We ran HSE06 on Al2 O9 V4 (P321) and found that its calculated minimum direct band gap is 1.56 eV. When Mo3 O14 P4 (P-1) is calculated with r2SCAN, the largest local moment is 2.45 μB, the net magnetization is 0.00 T and the FM stabilisation energy against the most favourable competing order is -8 meV per magnetic atom. When Al3 Ca8 (P-1) is calculated with r2SCAN, the ΔHf is -0.18 eV/atom. When Zn2Ti3O8 (P21/c) is calculated with r2SCAN, the bulk modulus K is 214 GPa. When C1 In2 Ta2 (P63/mmc) is calculated with r2SCAN, the net magnetic moment μ is 0.00 μB per atom. We ran an optimally tuned hybrid with spin-orbit coupling on ordered MgHf0.25Ti0.75N2 (R-3m) and found that its calculated band-gap energy is 1.25 eV. We ran r²SCAN+rVV10 on the (0001) surface of Al7Cr3Te14 (R-3) and found that its vacuum work function is 3.73 eV. We ran HSE06+D3 on Bi2 O6 Sr1 (P-31m) and found that its ΔHf is -1.38 eV/atom.